Within DFT (r2SCAN), H_O (one H on an O site) in amorphous In-Ga-Zn oxide with In:Ga:Zn = 2:3:1 (charge 0, with H bonded to Ga at 1.65 Å, In at 1.95 Å, and 2.58 Å from the nearest O) (remark: a learned potential made the glass) is found to have a Bader charge of the hydrogen atom of -0.49 e.
interstitial H in amorphous InGaZnO₄ (cooling rate of 3 × 10¹² K/s) (charge 0, with H bonded to Zn at 1.81 Å, Zn at 1.94 Å, and 2.32 Å from the nearest O) was studied in DFT (r2SCAN) (remark: a learned potential made the glass), where its Bader charge of the hydrogen atom equals -0.20 e.
Within DFT (r2SCAN), H_O (one H on an O site) in amorphous In-Ga-Zn oxide with In:Ga:Zn = 1:3:6 (charge 0, with H bonded to Zn at 1.78 Å, In at 1.86 Å, and 2.70 Å from the nearest O) (remark: a learned potential made the glass) is found to have a Bader charge of the hydrogen atom of -0.41 e.